First-principles data

α-cristobalite SiO2(101) with 4.9 Si-H per nm², reaction BuSH → SBu* + H* (by S-H scission, opening one of the surface's Si-O bonds; BuSH = butanethiol), 1.63 nm² cell / HSE06-D3(BJ)//r2SCAN+rVV10 (remark: not checked against measurements) / reaction energy to the adsorbed products, relative to the separated reactants 0.80 eV
monoclinic ZrO2 [P21/c], Rh on Zr's site, net spin 3 μB at charge +2 and 2 μB at charge +1 / HSE06 (remark: the same atoms are lower as another defect; such energies were too low in their lab check) / vertical emission energy for radiative electron capture at charge state +2 3.72 eV
amorphous HfO2 surface bearing 6.7 OH groups per nm², reaction O-H* + HfCp2Cl2 → O-Hf(C5H5)Cl2* + CpH (HfCp2Cl2 = dichlorobis(cyclopentadienyl)hafnium) at a full inhibitor layer of (dimethylamino)trimethylsilane (bound by SiMe3(NMe2) + H* → SiC3H9* + C2H7N; 2.5 per nm²), less one molecule per cell,, 1.19 nm² cell / rev-vdW-DF2//r2SCAN+rVV10 (remark: not checked against measurements; one patch of a glass that a learned potential made; other bonds change too) / reaction energy to the adsorbed products, relative to the separated reactants 0.13 eV / reaction energy from the separated reactants to the separated products -0.32 eV
D022-TiGa3 [I4/mmm] / r2SCAN + Boltzmann transport (remark: this method missed its lab check) / EMFP at 295 K, ∥ a (ρλ product / phonon-limited resistivity) 12.3 nm / electron mean free path λ along c at 295 K, from the ρλ product and the phonon-limited resistivity 11.9 nm / λe along a (current-weighted, T = 295 K) 13.0 nm / electron mean free path along [001], weighted by contribution to the current, at 295 K 12.4 nm